Simulation summary

At the optPBE-vdW level, a chlorine dopant on a sulfur site (4-fold site) in SnS (tin monosulfide) [Amm2] (substituted fraction x = 1/12) shows a DOS within ~0.4 eV of E_F of 0.159 states/eV per atom.
According to HSE06, In2Te [Cmcm] has a calculated VBM–CBM gap of 0.0 eV.
At the HSE06 level, the (11-20) surface of ordered Hg0.25Zn0.75S [P3m1] (film thickness 9.6 Å) shows a mean nearest-neighbour distance of 2.327 Å, a distance between the top and bottom atomic planes of the slab of 8.719 Å and a min. internuclear distance of 2.246 Å.
According to r2SCAN, a neutral barium monovacancy (13-fold site) in Ba3SnO [Imma] (simulation box of 30 atoms) has a mean radial shift ⟨Δr⟩ of the defect's first neighbours (negative if inward) of 0.154 Å and a maximum host-atom displacement of 0.367 Å.
At the r2SCAN level, ordered WAl0.5Ga0.5Se4 [Cm] shows a mean nearest-neighbour (NN) distance of aluminum for a coordination number of 5 of 2.476 Å and a mean nearest-neighbour (NN) distance of gallium for a coordination number of 5 of 2.512 Å.
According to HSE06, a two-dimensional structure of Si2Se [Cmcm] (3L) has a calculated minimum direct energy gap of 0.601 eV.
According to r2SCAN, a bismuth dopant on a tellurium site (site 1 of 2) in CdZn5S4Te2 [P3m1] (substituted fraction x = 1/8) has a lattice constant a of 4.028 Å, a c-axis length of 20.04 Å, a mean distance between the dopant and its 4 nearest neighbours of 2.621 Å and a per-atom volume change ΔV/V_0 of 0.074 %.
At the r²SCAN+D3(BJ)-ATM level, Ba2Ga4PSe7 [P1] (pair arrangement: intermediate) (remark: doubtful: it includes the strain energy of another functional's geometry) shows an E_int of the pair (< 0 for attraction) of -0.957 eV.
At the HSE06 level, an oxygen dopant on a nitrogen site in Ca3WN3 [P6_3/m] (substituted fraction x = 1/12) shows a substitution energy of -1.9 eV.
According to HSE06, a copper dopant on a gold site (site 1 of 3) in Y4Au3Al [Pmm2] (substituted fraction x = 1/12) has a DOS within ~0.4 eV of E_F of 0.638 states/eV per atom.
According to SevenNet-0 (machine-learned potential), the (11-20) surface of Mg3Pd [P63/mmc] (9.2 Å film) has a surface energy γ of 0.7 J m-2.
According to HLE16, Sr2YSbO6 [R-3] (remark: doubtful) has a harmonic mean of the directional hole effective masses of 4.472 mₑ.
At the r2SCAN level, the (1 0 0) surface of CaAuAl [P4/nmm] (film thickness 15.0 Å) (remark: doubtful) shows a DOS within ~0.2 eV of E_F of 0.547 states/eV per atom.
At the PBEsol level, a selenium dopant on a phosphorus site in PdP3 (palladium triphosphide) [Im-3] (substituted fraction x = 1/24) shows a substitution energy of 0.8 eV.
At the mBEEF level, a neutral copper monovacancy (7-fold site) in YCu3Ga2 [P6_3/mmc] (simulation box of 36 atoms) shows a DOS within ~0.4 eV of E_F of 0.429 states/eV per atom.
According to PBEsol, Sr substituting for La in LaPtAuAl5 [Imm2] (1 in 4) has a substitution energy of 0.5 eV.
According to r²SCAN+D3(BJ), the (1 1 0) surface of ZrRhCuIn [F-43m] (film thickness 6.8 Å) has a workfunction of 4.1 eV.
According to r2SCAN, a (110) slab of Sr2Ir (~8 Å thick, outermost Ir replaced by Rh) has a calculated VBM–CBM gap of 0.0 eV.
At the PBEsol level, a neutral tantalum monovacancy in a sheet of TaNbAgS4 (simulation box of 28 atoms) (remark: doubtful) shows a workfunction of 5.8 eV.
According to r2SCAN, HfZr2Se4 [P1] has a crystal density of 7.133 g/cm³, a mean nearest-neighbour distance of 2.683 Å, a lattice constant a of 7.353 Å, a cell parameter along the b axis of 7.400 Å, a c-axis length of 7.484 Å and a mean nearest-neighbour (NN) distance of zirconium for a coordination number of 6 of 2.759 Å.
According to r2SCAN, a neutral gold monovacancy (4-fold site) in SrAu2Ga2 [P4/nmm] (simulation box of 30 atoms) has a DOS within ~0.4 eV of E_F of 0.437 states/eV per atom.
At the r2SCAN level, a nickel dopant on a cobalt site in RuFeCoGa [F-43m] (substituted fraction x = 1/8) shows a DOS within ~0.4 eV of E_F of 0.551 states/eV per atom, a spin polarization P close to the Fermi level of -15.60 %, a total magnetization of the cell of 37.2 Bohr magnetons and a maximum site-projected spin moment of 3.036 Bohr magnetons.
According to HSE06, the (100) surface of MnCoSn4 [I422] (6.4 Å film) has a DOS within ~0.2 eV of E_F of 0.499 states/eV per atom, a spin polarization P close to the Fermi level of 13.91 % and a maximum site-projected spin moment of 3.976 Bohr magnetons.
At the r2SCAN level, Ga2AlAs2Sb [Pm] shows a calculated largest energy gap near the Fermi level of 0.707 eV and a calculated occupied-unoccupied gap of 0.707 eV.